Simulation summary

Task: estimate the DFT-LDA result for Si5C3 (P3m1, no. 156).
Answer: calculated energy band gap 0.00 eV

Task: estimate the r2SCAN meta-GGA result for Be4CdTe5 (I-4m2).
Answer: calculated energy band gap 2.18 eV

Q: What does PET-OMAD-S (machine-learned potential) give for a selenium atom occupying a tellurium lattice site in Y4C2Te (P21/m, no. 11) (1 in 4)?
A: The ΔE_sub is -0.78 eV.

Q: What does r2SCAN meta-GGA give for a (100)-oriented surface of thulium cobalt germanide (TmCo2Ge2) (I4/mmm, no. 139) (3.9 Å film) (remark: doubtful: the cell isn't fully relaxed)?
A: The vacuum work function is 4.18 eV.

Q: What does DFT (PBEsol) give for Mn substituting for Cd (next to 4 Se) in MgCd4S3Se2 (Cm) (1 in 12)?
A: The ΔE_sub is 0.56 eV.

Q: What does DFT (PBEsol) give for a platinum atom occupying an iron lattice site (next to 12 Ni) in Mn-Fe-Ni compound MnFe3Ni8 (F222, no. 22) (1 in 9)?
A: The density of electronic states g(E) within roughly 0.4 eV on either side of the Fermi level is 1.110 states/eV per atom, the spin polarisation of the electronic states near the Fermi level is -31.24 %, the M_tot per cell is 45.55 μ_B and the maximum local spin moment is 2.901 μ_B.

Q: What does PBEsol+SOC give for a (100)-oriented surface of lanthanum iron silicide (LaFeSi3) (I4mm, no. 107) (4.1 Å film)?
A: The calculated energy band gap is 0.00 eV.

Q: What does r2SCAN meta-GGA give for ordered Ga0.625Al0.375Sb (Cm, no. 8)?
A: The calculated largest gap near EF is 0.712 eV and the calculated ε(lowest unoccupied) − ε(highest occupied) is 0.712 eV.

Q: What does PET-MAD-S 1.6 (machine-learned potential) give for strontium calcium germanide (SrCaGe) (P-62m, no. 189)?
A: The frequency of the lowest Γ-point optical mode (negative values denote imaginary frequencies) is 85.39 1/cm.

Q: What does DFT-LDA give for Al substituting for Zn (site 2 of 4) in CdHg3Zn4S8 (P3m1) (1 in 12) (remark: doubtful: it includes the strain energy of another functional's geometry)?
A: The ΔE_sub is 0.31 eV.

Task: estimate the r2SCAN meta-GGA result for titanium tungsten oxide (TiWO5) (Pmm2, no. 25).
Answer: a 3.800 angstrom, length of lattice vector b 12.62 angstrom and unit cell dimension c 3.827 angstrom

Q: What does DFT (PBEsol) give for a (010)-oriented surface of scandium hafnium nitride (Sc4HfN5) (Immm, no. 71) (8.9 Å film)?
A: The surface energy per unit area is 1.47 J/m2.